Simulation summary

KNbWO6 in Ima2 by HSE06 -> computed direct band gap 4.69 eV, computed band gap with SOC 4.57 eV, computed smallest direct gap including spin–orbit coupling (SOC) 4.59 eV
TlSbBr₄ in C2/c, no. 15 by HSE06 -> computed direct band gap 2.96 eV, computed band gap with SOC 2.83 eV, computed smallest direct gap including spin–orbit coupling (SOC) 2.85 eV
AgC₆F₅ in Cmcm, no. 63 by GW (G0W0@r2SCAN) -> computed direct band gap 5.39 eV, quasiparticle residue at the top of the valence band 0.79, quasiparticle renormalization factor Z at the CBM 0.81, computed band gap with SOC 4.81 eV, computed smallest direct gap including spin–orbit coupling (SOC) 5.37 eV
green phase CuEr₂BaO₅ by HSE06 (remark: 4f levels left out) -> computed direct band gap 3.76 eV